pristine ($\bar{1}$11) facet of m-ZrO$_{2}$, C atom (in C5HF6O2; bonded to H and 2 C) of reacted hexafluoroacetylacetone (enol) (split into C5HF6O2 (on Zr) and H (on O)), areal coverage of 0.75 per square nanometer; HSE06 ΔSCF on r²SCAN+rVV10 geometries (remark: not checked against measurements; other products may be lower); C 1s binding energy shift vs. C bound to H and 2 C in gaseous hexafluoroacetylacetone: -1.47 eV
the gas-phase dissociative electron attachment e⁻ + H3PO3 → PO(OH)2⁻ + H, parent molecule: phosphonic acid; r²SCAN-D4//ωB97X-D3(BJ) (remark: not checked against measurements); E$_{th}$ (thermochemical, 0 K): 1.58 eV